Simulation summary

Formula & Space group & Method & Calculated E_gap [eV] \\
\hline
Ca2Ni3CuP4 & P-4m2 & r2SCAN meta-GGA & 0.00 \\
TiBi2K3Te6 & No. 12 & r2SCAN+rVV10 & 0.35 \\